formula & case & functional & remark & reactant complex energy with respect to the isolated molecule and the empty glass [eV] \\
\hline
organosilicate glass (SiCOH) in porous form (methyl:Si = 2:3, cell formula Si$_{27}$C$_{18}$O$_{45}$H$_{54}$) & reaction Si-CH3 + HF → Si-F + CH4 of one molecule with one Si-CH3 bond, representative scissile bond of 1.84 Å, attacked Si center bearing 3 O and 1 C, departing C bearing 3 H and 1 Si, angled 110°, 111° and 112° from that bond & r²SCAN+rVV10 & not checked against measurements; the glass is a bond-switching model & -0.50 \\
non-crystalline SiCN hydrogenated to 39 at.% H (cell formula Si$_{36}$N$_{22}$C$_{28}$H$_{54}$) & reaction Si-CH3 + HF → Si-F + CH4 of one molecule with one Si-CH3 bond, representative scissile bond of 1.87 Å, attacked Si center bearing 2 N and 2 C, departing C bearing 3 H and 1 Si, angled 107°, 111° and 115° from that bond & rev-vdW-DF2 on r²SCAN+rVV10 geometries & not checked against measurements; the glass is a bond-switching model & 0.36 \\